Calculations on non-crystalline Ta-Ba-O (cation ratio Ta:Ba = 61:39) with r2SCAN with HSE06's shift (remark: a learned potential made the glass) yield a calculated Tauc band gap of 5.11 eV and a refractive index at 633 nm of 1.922.
With r2SCAN with HSE06's shift, we obtain for amorphous Al37Si33B30 oxynitride with 24% N (remark: a learned potential made the glass) a calculated Tauc band gap of 5.42 eV and a refractive index at 633 nm of 1.657.